the gas-phase reaction Ga(EtCp) → Ga + EtCp was studied in a collision-limit estimate on CCSD(T)//PBE0-D3(BJ) (remark: not checked against measurements), where its upper bound on log10(k∞/s⁻¹) at 200 °C equals -21.3, its upper bound on log10(k∞/s⁻¹) at 300 °C equals -14.6 and its upper bound on log10(k∞/s⁻¹) at 400 °C equals -9.9. Within a collision-limit estimate on ωB97M-V//PBE0-D3(BJ), the gas-phase reaction In(iPr)3 → In(iPr)2 + iPr (remark: not checked against measurements) is found to have an upper bound on log10(k∞/s⁻¹) at 200 °C of -4.7, an upper bound on log10(k∞/s⁻¹) at 300 °C of -0.5 and an upper bound on log10(k∞/s⁻¹) at 400 °C of 2.5. the gas-phase reaction ZrBr(NMe2)3 → ZrBr(NMe2)2 + NMe2 was studied in a collision-limit estimate on PBE0-D3(BJ) (remark: not checked against measurements), where its upper bound on log10(k∞/s⁻¹) at 200 °C equals -19.9, its upper bound on log10(k∞/s⁻¹) at 300 °C equals -12.9 and its upper bound on log10(k∞/s⁻¹) at 400 °C equals -8.0. Within a collision-limit estimate on ωB97M-V//PBE0-D3(BJ), the gas-phase reaction [ZnCl(OtBu)]2 → 2 ZnCl(OtBu) (remark: not checked against measurements) is found to have an upper bound on log10(k∞/s⁻¹) at 200 °C of -2.8, an upper bound on log10(k∞/s⁻¹) at 300 °C of 1.1 and an upper bound on log10(k∞/s⁻¹) at 400 °C of 3.8. Within a collision-limit estimate on ωB97M(2)//PBE0-D3(BJ), the gas-phase reaction CoI3 → CoI2 + I (remark: not checked against measurements; a ground state's spin is unsure; spin-orbit coupling is treated only roughly; the program warned about an electronic state) is found to have an upper bound on log10(k∞/s⁻¹) at 200 °C of 6.7, an upper bound on log10(k∞/s⁻¹) at 300 °C of 8.2 and an upper bound on log10(k∞/s⁻¹) at 400 °C of 9.2. the gas-phase reaction Cd(NEt2)2 → Cd(NEt2) + NEt2 was studied in a collision-limit estimate on PBE0-D3(BJ) (remark: not checked against measurements), where its upper bound on log10(k∞/s⁻¹) at 200 °C equals -3.7, its upper bound on log10(k∞/s⁻¹) at 300 °C equals 0.4 and its upper bound on log10(k∞/s⁻¹) at 400 °C equals 3.4. Within a collision-limit estimate on PBE0-D3(BJ), the gas-phase reaction Mo(CO)5(NMe3) → Mo(CO)5 + NMe3 (remark: not checked against measurements) is found to have an upper bound on log10(k∞/s⁻¹) at 200 °C of 4.2, an upper bound on log10(k∞/s⁻¹) at 300 °C of 6.7 and an upper bound on log10(k∞/s⁻¹) at 400 °C of 8.4. the gas-phase reaction ReI3 → ReI2 + I was studied in a collision-limit estimate on ωB97M(2)//PBE0-D3(BJ) (remark: not checked against measurements), where its upper bound on log10(k∞/s⁻¹) at 200 °C equals -8.0, its upper bound on log10(k∞/s⁻¹) at 300 °C equals -3.9 and its upper bound on log10(k∞/s⁻¹) at 400 °C equals -1.1. the gas-phase reaction InBr3(PH3) → InBr3 + PH3 was studied in a collision-limit estimate on CCSD(T)//PBE0-D3(BJ) (remark: not checked against measurements), where its upper bound on log10(k∞/s⁻¹) at 200 °C equals 10.3, its upper bound on log10(k∞/s⁻¹) at 300 °C equals 11.4 and its upper bound on log10(k∞/s⁻¹) at 400 °C equals 12.2. the gas-phase reaction YCp2(SiH3) → YCp2 + SiH3 was studied in a collision-limit estimate on ωB97M-V//PBE0-D3(BJ) (remark: not checked against measurements), where its upper bound on log10(k∞/s⁻¹) at 200 °C equals -14.0, its upper bound on log10(k∞/s⁻¹) at 300 °C equals -8.5 and its upper bound on log10(k∞/s⁻¹) at 400 °C equals -4.6. Within a collision-limit estimate on CCSD(T)//PBE0-D3(BJ), the gas-phase reaction [Y(SMe)3]2 → 2 Y(SMe)3 (remark: not checked against measurements) is found to have an upper bound on log10(k∞/s⁻¹) at 200 °C of -14.2, an upper bound on log10(k∞/s⁻¹) at 300 °C of -8.4 and an upper bound on log10(k∞/s⁻¹) at 400 °C of -4.3. the gas-phase reaction AlMe3(OH2) → AlMe3 + H2O was studied in a collision-limit estimate on PBE0-D3(BJ) (remark: not checked against measurements), where its upper bound on log10(k∞/s⁻¹) at 200 °C equals 9.7, its upper bound on log10(k∞/s⁻¹) at 300 °C equals 10.9 and its upper bound on log10(k∞/s⁻¹) at 400 °C equals 11.6. Within a collision-limit estimate on PBE0-D3(BJ), the gas-phase reaction Pt(acnac)2 → Pt(acnac) + acnac (acnac: 4-methylamino-3-penten-2-onato) (remark: not checked against measurements) is found to have an upper bound on log10(k∞/s⁻¹) at 200 °C of -28.8, an upper bound on log10(k∞/s⁻¹) at 300 °C of -19.9 and an upper bound on log10(k∞/s⁻¹) at 400 °C of -13.6. Within a collision-limit estimate on ωB97M-V//PBE0-D3(BJ), the gas-phase reaction Cu(Me-amd) → Cu + Me-amd (Me-amd: N,N'-dimethylacetamidinato) (remark: not checked against measurements) is found to have an upper bound on log10(k∞/s⁻¹) at 200 °C of -12.2, an upper bound on log10(k∞/s⁻¹) at 300 °C of -7.2 and an upper bound on log10(k∞/s⁻¹) at 400 °C of -3.7. Within a collision-limit estimate on r2SCAN-D4//PBE0-D3(BJ), the gas-phase reaction Ta(NEt)(OtBu)3 → Ta(NEt)(OtBu)2 + OtBu (remark: not checked against measurements) is found to have an upper bound on log10(k∞/s⁻¹) at 200 °C of -30.8, an upper bound on log10(k∞/s⁻¹) at 300 °C of -21.7 and an upper bound on log10(k∞/s⁻¹) at 400 °C of -15.3. Within a collision-limit estimate on r2SCAN-D4//PBE0-D3(BJ), the gas-phase reaction [Zn(NHtBu)2]2 → 2 Zn(NHtBu)2 (remark: not checked against measurements) is found to have an upper bound on log10(k∞/s⁻¹) at 200 °C of 4.3, an upper bound on log10(k∞/s⁻¹) at 300 °C of 7.3 and an upper bound on log10(k∞/s⁻¹) at 400 °C of 9.4.